Calculated properties

crystal & space group & system & theory & remark & result \\
\hline
the aqueous conversion of [NiCl(H2O)5]²⁺ (octahedral, doublet) to [NiCl(H2O)5]²⁺ (octahedral, quartet) & - & - & ωB97M-V/SMD//B3LYP-D4 with 12 explicit outer waters and a learned potential's vibrations & not checked against measurements; unsure by about 10 kJ/mol & standard Gibbs energy change at 25 °C 56.0 kJ/mol \\
SiH₄* on Cl-precovered Rh(211), 5.6 Cl nm⁻² & - & slab cell with a surface area of 1.07 nm² & rev-vdW-DF2 & an adsorbed state may be short-lived; only a state on top of the layer, and a chemisorbed one may have been missed; it may split as it lands & Si-H bond length within the adsorbate 1.49 Å \\
vacant N site near the interface between a monolayer of WSe₂ and its h-BN overlayer & - & 5.1 Å into the h-BN from interface 1, at a site bonded to 3 B & TASK & one site in one model; shallow levels aren't counted; includes a wider rearrangement of the stack & stable charge across the gap of monolayer WSe2 1 e \\
cubic Dy2O3 & - & Si on Dy's site, on the 24d site with 6 O neighbours at a mean 2.28 Å, in the growth that favours it most, with chemical potentials relative to the elements of 0 eV for Si and -2.05 eV for Dy & r2SCAN with HSE06 band edges & the guest's 4f shell is frozen; not checked against measurements & formation energy with Fermi level at valence band top (charge +1) -1.47 eV; formation energy with Fermi level in mid gap 1.25 eV \\
anatase-type TiO₂ doped with 1 Ti-site Er and 1 O-site F per 16 formula units & - & most stable configuration found, fully relaxed, Pm symmetry, ideal anatase axes, a ≤ b & PBEsol on r2SCAN+rVV10 geometries & not checked against measurements & mean Born effective charge of O along a -3.06 e; mean Born effective charge of O along b -3.23 e; mean Born effective charge of O along c -2.81 e; mean Born effective charge of F along a -3.45 e; mean Born effective charge of F along b -0.86 e; mean Born effective charge of F along c -0.98 e \\
amorphous GeS2 & - & one CO2 molecule & PBE0-D3(BJ) on r2SCAN+rVV10 geometries & not checked against measurements; a learned potential made the glass; in some cells a structure isn't fully relaxed, or the barrier is only a lower bound for its path & barrier to diffusion (highest point of the easiest path through the glass, relative to the lowest site, median over 5 cells) 0.65 eV \\
outward diffusive transport of F at the mixed Si–Ti termination of Ti₅Si₃(0001) & - & initial state: most stable site 2.15–4.3 Å deep, final state: most stable subsurface site down to 2.15 Å, moving atom: the most weakly adsorbed of 2 F per cell (4.2 nm⁻²), others remain adsorbed & BEEF-vdW + harmonic transition-state theory on rescaled rev-vdW-DF2 geometries and vibrations & not checked against measurements & log10 of the rate constant in s⁻¹ (200 °C) -11.0; log10 of the rate constant in s⁻¹ (300 °C) -6.9; log10 of the rate constant in s⁻¹ (400 °C) -4.0 \\
beta-Ga2O3 & C2/m & Ti on Ga's site next to a vacancy of Ga, charge +1, spin 1/2, on the Ga site with 4 O at a mean 1.84 Å and the Ga site with 4 O at a mean 1.84 Å, about C2 symmetry, nucleus: Ga with 6 O at 1.91 to 2.09 Å, 4.48 Å from the atom with the most spin, mean of 2 alike & DD-PBE0 on HSE06 geometries & the ground state is unsure; may be spin-contaminated; the isotropic part lacks core polarization & isotropic ⁶⁹Ga hyperfine coupling a 32.9 MHz; axial ⁶⁹Ga hyperfine coupling b (A∥ = a + 2b) -0.16 MHz \\
(101)-oriented alpha-cristobalite SiO₂ with 4.9 Q3 Si-OH surface sites per nm² & - & band of the rock of CH3 bonded to O (6 modes per cell) at the reacting site before the step O-Hf(OMe)3* → O-HfH(OMe)2* + H2C=O (earlier: Hf(OMe)4 monomer binds at O-H and loses OMe as MeOH), 1.6 nm² per periodic cell & rev-vdW-DF2 & not checked against measurements & infrared intensity (per cell, field normal to the surface) 5.0 km/mol \\
freestanding (112)-oriented tetragonal Hf₀.₅Zr₀.₅O₂ (P42/nmc) thin film with a thickness of 8 cation layers & - & planes indexed in a 3.6 × 3.6 × 5.2 Å lattice, alternating hafnium and zirconium planes, 2 F replacing oxygen at each of 1 site(s) per 37 Å² per face & r2SCAN+rVV10 & the same calculation in HSE06 missed its lab check; it may have no barrier to the lower form; only metastable; the k-mesh can miss a band edge & ionisation energy (from the bulk band edge, face with the higher vacuum level) 9.10 eV; ionisation energy (from the bulk band edge, face with the lower vacuum level) 8.88 eV \\
Nb substituting for one Ni atom at a depth of 0.2 Å in Al/Ni-terminated NiAl(110) & - & - & r2SCAN+rVV10 on rescaled rev-vdW-DF2 geometries & the same calculation in rev-vdW-DF2 missed its lab check on pure metals & substitution energy (Nb taken from solid Nb, Ni returned to ferromagnetic solid Ni) 1.71 eV; segregation energy (from the like site 4.2 Å deep, negative if this site is favored) -0.77 eV \\
SiC & F4̄3m & V_C at the perfect screw dislocation core, Burgers vector 1/2⟨110⟩, line along ⟨110⟩, core structure: glide set, reconstructed with a double period, one defect per 12.3 Å of line & DFT (r2SCAN) & this method missed its lab check in Si; may include the metastable core's own relaxation & binding energy to the dislocation (positive if they attract, Fermi level 0.28 eV above the valence band) 2.34 eV; binding energy to the dislocation (positive if they attract, Fermi level 1.72 eV above the valence band) 3.47 eV \\
gaseous GeMe3(OAc) & - & name: (acetato)trimethylgermane & binary-encounter-Bethe (BEB) theory on G0W0 levels//ωB97X-D3(BJ) & this method missed its lab check & peak total electron-impact ionization cross section 20.9 Å² \\
bare (110)-oriented molybdenum surface & - & C atom (bonded to H and 2 C, and to Mo of the surface; C-C 1.44 to 1.45 Å, C-surface Mo 2.61 Å) of intact adsorbed NiCp2, at a coverage of 0.89/nm² & PBEsol ΔSCF on r2SCAN+rVV10 geometries & not checked against measurements; partly dissociated, with a bond stretched by over 18%; at best metastable, as a reacted form is lower & core-level C 1s binding-energy shift (relative to C bonded to 4 H in gaseous CH4, after adding the adsorbate-free surface's work function) -1.54 eV \\
aluminum arsenide (AlAs) & F4̄3m & copper on the aluminum sublattice at the As-core 90° Shockley partial dislocation, Burgers vector 1/6⟨112⟩, line along ⟨110⟩, glide plane (111), core structure: glide set, with the double-period reconstruction, one defect per 16.1 Å of line & HSE06 on r2SCAN geometries & the same calculation in r2SCAN missed its lab check in Si; includes the potential of a charged line, which depends on the cell & binding energy to the dislocation (positive if they attract, Fermi level 0.77 eV above the valence band) 1.13 eV; binding energy to the dislocation (positive if they attract, Fermi level 1.45 eV above the valence band) 1.40 eV \\
non-crystalline In–Ga–Zn oxide with [In]:[Ga]:[Zn] = 2:1:3 & - & Zn atom (bonded to 4 O; 3.17 Å from the defect) at an O vacancy with one H 2.6 Å away (charge -1; as H on metal; the missing O was bonded to 3 In and 1 Zn; the metals nearest to the vacant site are In at 1.8 Å, Zn at 2.3 Å, In at 2.3 Å, In at 2.6 Å and Zn at 2.8 Å) & LAK on r2SCAN geometries & such values missed their lab check; a learned potential made the glass; it may ionize in a larger cell; metals trap two of the electrons, and in HSE06 such forms are almost never as stable as charge +1 & quadrupole coupling C_Q of ⁶⁷Zn 24.2 MHz \\